Simulation summary

formula	case	theory	remark	result
vacuum-separated ZrO2 (001) slab containing 6 cation planes and constructed from the non-centrosymmetric orthorhombic structure (space group Pca2_1)	polar along c, 1×2 in-plane supercell, 2 ion pairs adsorbed (OH⁻ on the positive side, H⁺ on the negative side), 2 substitutional gallium on zirconium sites and 1 oxygen vacancy per 53 Å² supercell, dopants in the cation plane nearest the negative polar surface	r2SCAN+rVV10	not checked against measurements; sensitive to the arrangement of H; the k-mesh can miss a band edge	ionization potential of the positively poled surface 6.80 eV; ionization potential of the negatively polarized surface 5.72 eV; EA (positive polar face) 3.02 eV; electron affinity (negative polarization face) 1.93 eV; theoretical energy gap (counting any surface states) 3.8 eV
vacuum-separated HfO2 (101) slab containing 6 cation planes and constructed from the tetragonal structure (space group P42/nmc)	indexed on a 3.6 × 3.6 × 5.2 Å cell, with 2 H2O taken up on each face, doped with 1 La for Hf and 1 interstitial H per 45 Å² cell, dopants in the second cation layer at the face with the lower vacuum level before doping	r2SCAN+rVV10	not checked against measurements; the doped film is only metastable; sensitive to the arrangement of H; the k-mesh can miss a band edge	ionisation potential at the surface with the higher vacuum level before doping 6.92 eV; IE at the face with the lower vacuum level in the undoped film 5.98 eV; electron affinity at the face with the higher vacuum level before doping 2.59 eV; EA on the side with the lower vacuum level before dopant incorporation 1.65 eV; theoretical energy gap (counting any surface states) 4.3 eV
a free-standing (0001) film of 3 cation layers cut from wurtzite (P63mc) GaN	2×2 cell, with 3 × (OH⁻ added on the positive face and H⁺ added on the negative face) per 35 Å² cell	HSE06 on r2SCAN+rVV10 geometries	not checked against measurements; sensitive to the arrangement of H; the k-mesh can miss a band edge	ionization potential of the positively poled surface 5.53 eV; EA (positive polar face) 2.43 eV
a free-standing (100) film of 6 cation layers cut from polar orthorhombic (Pca21) ZrO2	polar axis c, 1×2 cell, bare, doped with 2 Dy for Zr and 1 O vacancy per 51 Å² cell, dopants in the second cation layer	r2SCAN+rVV10	not checked against measurements; the doped film is only metastable; the k-mesh can miss a band edge; 4f levels left out	ionization potential (IP) at the face nearest the dopants 7.20 eV; ionization energy (IE) on the side opposite the dopants 7.58 eV; electron affinity of the surface near the dopants 3.41 eV; electron affinity of the far surface 3.80 eV; theoretical energy gap (counting any surface states) 3.8 eV
a free-standing (110) film of 6 cation layers cut from rutile (P42/mnm) TiO2	2×1 cell, bare, doped with 1 N for O and 1 F for O per 38 Å² cell, dopants in the second cation layer	one-shot HSE06 on r2SCAN+rVV10 orbitals and geometries	not checked against measurements; the k-mesh can miss a band edge	ionization potential (IP) at the face nearest the dopants 8.16 eV; ionization energy (IE) on the side opposite the dopants 8.16 eV
substrate-free ZrO2 film 6 cation layers thick, cut parallel to the (001) plane of the antipolar Pbca crystal	(a, b, c) = (10.1, 5.3, 5.1) Å for indexing, 2:1 F-for-O exchange on both faces, 2 O replaced per face per 53 Å² cell	one-shot HSE06 on r2SCAN+rVV10 orbitals and geometries	not checked against measurements; the k-mesh can miss a band edge	IP (average of both sides) 9.19 eV; electron affinity averaged over both surfaces 3.49 eV; theoretical energy gap (counting any surface states) 5.7 eV
wurtzite AlN (0001) slab model (space group P63mc, 7 cation layers, no substrate)	2×2 cell, 3 pairs of OH⁻ (+ face) and H⁺ (− face), 1 Al → La per 33 Å² cell, dopants mid-film in the middle layers	r2SCAN+rVV10	not checked against measurements; sensitive to the arrangement of H; the k-mesh can miss a band edge	ionization potential of the positively poled surface 4.97 eV; ionization potential of the negatively polarized surface 3.33 eV; EA (positive polar face) 2.44 eV; electron affinity (negative polarization face) 0.80 eV; theoretical energy gap (counting any surface states) 2.5 eV
freestanding Hf0.5Zr0.5O2 membrane with (-111) faces and 6 cation layers, derived from the monoclinic P21/c polymorph	Hf and Zr in alternate planes, with 2 H2O taken up on each face, doped with 1 Ti for Hf per 44 Å² cell, dopants in the outermost cation layer at the face with the higher vacuum level before doping	one-shot HSE06 on r2SCAN+rVV10 orbitals and geometries	not checked against measurements; sensitive to the arrangement of H; the k-mesh can miss a band edge	ionisation potential at the surface with the higher vacuum level before doping 7.40 eV; IE at the face with the lower vacuum level in the undoped film 7.24 eV; electron affinity at the face with the higher vacuum level before doping 2.29 eV; EA on the side with the lower vacuum level before dopant incorporation 2.13 eV; theoretical energy gap (counting any surface states) 5.1 eV
freestanding (100)-oriented film of GeO2 in the α-PbO2 structure (Pbcn, 6 cation layers thick)	indices for (a, b, c) = (4.3, 5.3, 4.8) Å, 1 HF(ads) per 25 Å² on each side	r2SCAN+rVV10	the same calculation in HSE06 missed its lab check; sensitive to the arrangement of H; the k-mesh can miss a band edge	IP (bulk VBM, average of both sides) 9.10 eV
substrate-free HfO2 film 6 cation layers thick, cut parallel to the (001) plane of the antipolar Pbca crystal	indexed with a = 10.0 Å, b = 5.2 Å, c = 5.0 Å, no adsorbates, Gd-doped in the first cation layer, 2 Gd on Hf sites and 1 O vacancy per 52 Å² cell	r2SCAN+rVV10	not checked against measurements; the k-mesh can miss a band edge; 4f levels left out	ionization potential (IP) at the face nearest the dopants 5.30 eV; ionization energy (IE) on the side opposite the dopants 7.08 eV; electron affinity of the surface near the dopants 1.75 eV; electron affinity of the far surface 3.53 eV; theoretical energy gap (counting any surface states) 3.5 eV
freestanding Hf0.5Zr0.5O2 membrane with (001) faces and 6 cation layers, derived from the monoclinic P21/c polymorph	alternating Hf and Zr planes, 3 H2O adsorbed per 27 Å² cell on each surface	HSE06 on r2SCAN+rVV10 geometries	not checked against measurements; some molecules are loosely bound and turn easily; sensitive to the arrangement of H; the k-mesh can miss a band edge	ionisation energy on the higher-vacuum-level side 7.93 eV; electron affinity Eea of the termination with the higher vacuum energy 2.38 eV; EEA on the low-vacuum-level side of the slab 1.19 eV
vacuum-separated HfO2 (010) slab containing 6 cation planes and constructed from the non-centrosymmetric orthorhombic structure (space group Pca2_1)	polar axis c, 2×1 cell, bare, doped with 2 Al for Hf and 1 O vacancy per 53 Å² cell, dopants in the outermost cation layer at the face with the higher vacuum level before doping	one-shot HSE06 on r2SCAN+rVV10 orbitals and geometries	not checked against measurements; the k-mesh can miss a band edge	ionisation potential at the surface with the higher vacuum level before doping 8.61 eV; IE at the face with the lower vacuum level in the undoped film 8.85 eV; electron affinity at the face with the higher vacuum level before doping 3.05 eV; EA on the side with the lower vacuum level before dopant incorporation 3.29 eV; theoretical energy gap (counting any surface states) 5.6 eV
a free-standing (101) film of 6 cation layers cut from tetragonal (P42/nmc) ZrO2	indexed on a 3.6 × 3.6 × 5.2 Å cell, with 2 H2O taken up on each face, doped with 2 Gd for Zr and 1 O vacancy per 45 Å² cell, dopants in the outermost cation layer	one-shot HSE06 on r2SCAN+rVV10 orbitals and geometries	not checked against measurements; sensitive to the arrangement of H; the k-mesh can miss a band edge; 4f levels left out	ionization potential (IP) at the face nearest the dopants 6.47 eV; ionization energy (IE) on the side opposite the dopants 7.70 eV; electron affinity of the surface near the dopants 0.84 eV; electron affinity of the far surface 2.07 eV; theoretical energy gap (counting any surface states) 5.6 eV
freestanding (11-20)-oriented α-Ga2O3 (corundum structure, R-3c) film 4 cation layers thick	indices defined for lattice constants 5.0, 5.0, 13.4 Å, nothing adsorbed	one-shot HSE06 on r2SCAN+rVV10 orbitals and geometries	this method missed its lab check; the k-mesh can miss a band edge	IP (bulk VBM, average of both sides) 9.12 eV
unsupported (101) thin film of polar orthorhombic HfO2 (space group Pmn21) with a thickness of 6 metal-atom layers	indexed to 3.4 Å × 5.1 Å × 3.8 Å, 2 H2O on each surface per 26 Å² of cell area, surfaces labelled according to the as-cut polarization	r2SCAN+rVV10	not checked against measurements; the film left that phase as it relaxed, and what it became depends on the search; sensitive to the arrangement of H; the k-mesh can miss a band edge	ionization potential of the positively poled surface 7.10 eV; ionization potential of the negatively polarized surface 7.01 eV; EA (positive polar face) 2.19 eV; electron affinity (negative polarization face) 2.09 eV; theoretical energy gap (counting any surface states) 4.9 eV